Computed values

Within DFT-PBEsol, a (331) slab of Co1 Ti1 W2 (No. 225) is found to have a vacuum work function of 4.35 eV.
Within HSE06+D3, B1 N1 (No. 186) is found to have a magnetic moment of 0.00 Bohr magnetons per atom.
Fe1 In2 Mn1 O6 (No. 157) was studied in r²SCAN+U, where its volume per atom equals 11.7 A^3/atom.
The (010) surface of Ti3BO (Pnma) was studied in DFT-PBEsol, where its vacuum work function equals 3.47 eV.
Within r²SCAN+rVV10, Cu2Te (Cmcm) is found to have a magnetic moment of 0.00 Bohr magnetons per atom.
Within r²SCAN+rVV10, Be1 O5 Si2 (No. 39) is found to have a shear elastic modulus of 49 GPa and an elastic modulus (E) of 120 GPa.
Sr7Al2Ti4V2As2O17 (I4/mmm) was studied in DFT-r2SCAN, where its bulk modulus equals 139 GPa.
Ca2 O5 Sc2 (No. 55) was studied in DFT-r2SCAN, where its magnetic moment equals 0.00 Bohr magnetons per atom.